When Ga3In2AlN6 (space group Cm) (uniaxial strain ∥ [100]: +0.5%) is calculated with DFT-LDA, the volume is 12.3 Å³ per atom.
We ran GGA-PBE on TaWS2Te2 (space group P3m1) and found that its density of states at the Fermi level is 0.758 states/eV per atom.
We ran PET-OMat-S (machine-learned potential) on AlGa2N3 (space group P3m1) (uniaxial strain ∥ [11-20]: -2%) and found that its volume is 11.2 Å³ per atom.
We ran PET-OMat-S+D3(BJ) (machine-learned potential) on pyrite-type MgTe2 ((111) in-plane biaxial strain of +1.5%) (remark: without LO-TO splitting) and found that its highest zone-center phonon frequency is 227 cm⁻¹.
When WNbS4 (space group P-6m2) ((0001) in-plane biaxial strain of +1.6%) is calculated with r²SCAN, the density of states within about 0.2 eV of the Fermi level is 0.443 states/eV per atom.
When SnSiO4 (space group Cmmm) is calculated with BLYP, the volume is 10.7 Å³ per atom.
We ran GGA-PBEsol on InAlN2 (space group P3m1) (+1.5% uniaxial strain along [1-100]) and found that its mean electron effective mass is 0.14 electron masses.
When Ni6PtFe (space group P4/mmm) is calculated with PET-OMat-S (machine-learned potential), the volume is 11.6 Å³ per atom.
When VN (space group P6_3mc) (at a pressure of 8 GPa) is calculated with GGA-PBE, the density of states within about 0.2 eV of the Fermi level is 0.459 states/eV per atom and the mean Fermi velocity is 2.304 10⁵ m/s.
We ran MACE-MPA-0 (machine-learned potential) on BiNa2SbO6 (space group R3) (remark: without LO-TO splitting) and found that its highest zone-center phonon frequency is 654 cm⁻¹.
When a two-dimensional (2D) nanosheet of MoO3 (+3% in-plane biaxial strain) is calculated with PET-OMAD-S (machine-learned potential), the energy relative to the unstrained cell is 13.82 meV/atom and the mean in-plane stress, positive in tension is 3.766 N/m.
We ran r²SCAN on spinel CdY2S4 (at a pressure of 0.5 GPa) and found that its hole mass (harmonic mean over directions) is 0.564 m_e.